{"compound": "Be2SnF8", "space_group": "Pbam, orthorhombic", "method": "DFT (r2SCAN)", "weight fraction released as F2 in the first step [%]": 6.6}
{"compound": "Al3Sn2F17", "space_group": "P-1, triclinic", "method": "DFT (r2SCAN)", "weight fraction released as F2 in the first step [%]": 5.9}
{"compound": "PbZrF8", "space_group": "I-4m2, tetragonal", "method": "DFT (r2SCAN)", "weight fraction released as F2 in the first step [%]": 4.2}
{"compound": "MnAlF7", "space_group": "C2221, orthorhombic", "method": "r2SCAN+U", "weight fraction released as F2 in the first step [%]": 8.8}